{"formula": "amorphous InGaZnO4 of low density (5.53 g/cm³)", "case": "O atom (neighbours Ga at 1.94 Å (which has 4 O), Ga at 1.98 Å (4 O), Zn at 2.03 Å (4 O), In at 2.32 Å (4 O); 3.52 Å from the defect) at an O vacancy holding one H (charge 0; as H on metal; the missing O was bonded to 1 In and 2 Ga; nearest metals Ga at 1.7 Å, In at 2.3 Å, Ga at 2.5 Å, Ga at 3.5 Å and Zn at 3.6 Å)", "xc": "HSE06 on r2SCAN geometries", "remark": "a learned potential made the glass; it may ionize in a larger cell; this form is never the stable one in HSE06", "net s spin on the atom (in its PAW sphere) [electrons]": 0.013, "net p spin on the atom (in its PAW sphere) [electrons]": 0.058}